At the CCSD(T)//ωB97X-D3(BJ) level, the gas-phase ion-pair dissociation e⁻ + MoBr₄ → MoBr₃⁺ + Br⁻ + e⁻ (remark: not checked against measurements) shows a thermochemical onset at 0 K of 8.19 eV.

According to ωB97M-V//ωB97X-D3(BJ), the gas-phase dissociative ionization e⁻ + SiH3(NEtMe) → SiH2(NEtMe)⁺ + H + 2 e⁻ (remark: not checked against measurements) has a thermochemical onset at 0 K of 9.92 eV.

According to CCSD(T)//ωB97X-D3(BJ), Al(PH₃)⁻ formation by electron attachment to gas-phase AlH(PH₃) with loss of a neutral hydrogen atom (remark: not checked against measurements) has a thermochemical onset at 0 K of 2.55 eV.

According to r2SCAN-D4//ωB97X-D3(BJ), the gas-phase electron-impact dissociative ionization MoOBr₄ + e⁻ → O⁺ + MoBr₄ + 2e⁻ (remark: not checked against measurements) has a thermochemical onset at 0 K of 18.56 eV.